Simulation summary

CaYAuGe in F-43m, cubic, (110) surface, film 5.0 angstroms in thickness | HSE06+BSE | binding energy of the lowest direct exciton 0.267 eV | energy of the lowest bright exciton 0.580 eV
LaCN2F in P2_1/m, monoclinic | HSE06+BSE (remark: doubtful) | binding energy of the lowest direct exciton 0.578 eV | refractive index at 589 nm with excitons 2.159